Calculated properties

Crystal & Space group & System & Method & Remark & Result \\
\hline
bare Co(0001) & - & C atom (bonded to 3 H and C; one of 2 alike) of intact adsorbed iPrOH, coverage 1.19 per nm² & PBEsol ΔSCF on r2SCAN+rVV10 geometries & not checked against measurements; the hole is probably overscreened in this small cell & core-level C 1s binding-energy shift (relative to C bonded to 3 H and C in gaseous iPrOH, a mean over 2 such atoms, after adding the adsorbate-free surface's work function) -0.84 eV \\
wurtzite ZnO & P63mc & Ag on Zn's site next to N on O's site, charge +3, spin 1/2, about Cs symmetry, nucleus: Zn with 3 O at 1.89 to 1.90 Å, 2.55 Å from the atom with the most spin & r2SCAN on HSE06 geometries & the isotropic part lacks core polarization & isotropic ⁶⁷Zn hyperfine coupling a -0.89 MHz; axial ⁶⁷Zn hyperfine coupling b (A∥ = a + 2b) 0.31 MHz \\
wurtzite GaN & P63mc & interstitial Ta, net spin 0 μB at charge +5 and 1 μB at charge +4 & HISS & the same atoms are lower as another defect; an unsure charge correction; such values missed their lab check & relaxation energy (charge +5, from the geometry of charge +4) 0.77 eV; Huang Rhys factor (charge +5, from the geometry of charge +4) 23; effective phonon energy (charge +5, along the +5/+4 configuration coordinate) 29 meV; relaxation energy (charge +4, from the geometry of charge +5) 0.83 eV; Huang Rhys factor (charge +4, from the geometry of charge +5) 25; effective phonon energy (charge +4, along the +5/+4 configuration coordinate) 29 meV \\
zinc-blende Si$_{0.5}$Ge$_{0.5}$ & - & Si vacancy adjacent to Sb on the Si site, ordered alloy, total magnetic moment 1 μB for q = 0 and 2 μB for q = -1 & r2SCAN & the same atoms are lower as another defect; the spin is unsure; such energies were too low in their lab check & vertical emission energy if radiative (electron capture at charge 0) 0.39 eV; vertical photoionization energy (electron release from charge -1) 0.49 eV; vertical emission energy if radiative (hole capture at charge -1) 0.28 eV; vertical photoionization energy (hole release from charge 0) 0.38 eV \\